Calculated properties

the WBr5···PH3 precursor complex on the gas-phase protolysis pathway to W(PH2)Br4 + HBr (doublet) was studied in PBE0-D3(BJ)//ωB97X-D3(BJ) (remark: not checked against measurements; strong spin-orbit coupling is left out), where its ΔH_298 with respect to the isolated reactants equals -83.8 kJ mol⁻¹. a gas-phase ligand-exchange intermediate (reactants Ti(CH3)Cl3 + AlI3, products Ti(CH3)Cl2I + AlClI2) (singlet, with both the old and the new bonds) was studied in ωB97M-V//ωB97X-D3(BJ) (remark: not checked against measurements), where its ΔH_298 with respect to the isolated reactants equals -57.6 kJ mol⁻¹. the reactant complex of the gas-phase ligand exchange Ir(EtCp)(cod) + AlCl3 → Ir(cod)Cl + Al(EtCp)Cl2 (singlet; cod: 1,5-cyclooctadiene) was studied in PW6B95-D3(BJ)//ωB97X-D3(BJ) (remark: not checked against measurements), where its ΔH_298 with respect to the isolated reactants equals -73.7 kJ mol⁻¹. the entrance-channel complex for gas-phase formation of Ta(SiHClCH3)(CH3)2Cl2 from Ta(CH3)3Cl2 and SiHCl by insertion (singlet) was studied in PBE0-D3(BJ)//ωB97X-D3(BJ) (remark: not checked against measurements), where its ΔH_298 with respect to the isolated reactants equals -88.7 kJ mol⁻¹. Within ωB97M-V//ωB97X-D3(BJ), the MoCl3F···HF precursor complex on the gas-phase protolysis pathway to MoCl2F2 + HCl (triplet) (remark: not checked against measurements) is found to have a ΔH_298 with respect to the isolated reactants of -32.0 kJ mol⁻¹. the pre-reaction complex for the gas-phase abstraction reaction Zn(CH3)2 + Cl → Zn(CH2)(CH3) + HCl (doublet) was studied in PW6B95-D3(BJ)//ωB97X-D3(BJ) (remark: not checked against measurements), where its ΔH_298 with respect to the isolated reactants equals -168.6 kJ mol⁻¹. Within PBE0-D3(BJ)//ωB97X-D3(BJ), the pre-reactive complex in the gas-phase oxidative addition of CH4 to Rh(Me-amd)(CO) giving RhH(Me-amd)(CH3)(CO) (singlet; Me-amd: N,N'-dimethylacetamidinate) (remark: not checked against measurements) is found to have a ΔH_298 with respect to the isolated reactants of -56.5 kJ mol⁻¹. the reactant complex of the gas-phase abstraction Al(C2H5)3 + CF3 → Al(CH3CH)(C2H5)2 + CHF3 (doublet) was studied in r2SCAN-D4//ωB97X-D3(BJ) (remark: not checked against measurements), where its ΔH_298 with respect to the isolated reactants equals -84.0 kJ mol⁻¹. the entrance-channel complex for gas-phase formation of Mo(GeH2Cl)Cl4 from MoCl5 and GeH2 by insertion (doublet) was studied in PBE0-D3(BJ)//ωB97X-D3(BJ) (remark: not checked against measurements), where its ΔH_298 with respect to the isolated reactants equals -128.3 kJ mol⁻¹. Within PW6B95-D3(BJ)//ωB97X-D3(BJ), the product-side complex in the gas-phase protolytic ligand exchange ReF6 + H2O2 → Re(OOH)F5 + HF (doublet) (remark: not checked against measurements; strong spin-orbit coupling is left out) is found to have a ΔH_298 with respect to the isolated reactants of -64.0 kJ mol⁻¹. the reactant complex of the gas-phase abstraction Pt(CH3)2(cod) + NH2 → Pt(CH2)(CH3)(cod) + NH3 (doublet; cod: 1,5-cyclooctadiene) was studied in PBE0-D3(BJ)//ωB97X-D3(BJ) (remark: not checked against measurements), where its ΔH_298 with respect to the isolated reactants equals -33.9 kJ mol⁻¹. the reactant complex of the gas-phase oxidative addition IrCp + HCl → IrHCpCl (triplet) was studied in ωB97M-V//ωB97X-D3(BJ) (remark: not checked against measurements; strong spin-orbit coupling is left out), where its ΔH_298 with respect to the isolated reactants equals -86.6 kJ mol⁻¹.